First-principles data

* B1 HfC, (1 1 0) surface, 13.0 Å film: DFT-PBE (remark: doubtful: it includes the strain energy of another functional's geometry) specific surface energy 3.70 J/m2 [measured: HfC (phase not stated): mean surface energy 2.13 J/m² (1723 K, multiphase equilibrium)]